First-principles data

| compound | case | theory | remark | change in average atomic-site electrostatic potential from the bottom layer to the top layer [mV] |
|---|---|---|---|---|
| a parallel bilayer of BN in Ab Bc stacking | under a vertical pressure of 8 GPa, sites lettered from the bottom, anions in capitals | rev-vdW-DF2 with spin-orbit coupling | not checked against measurements | 320.4 |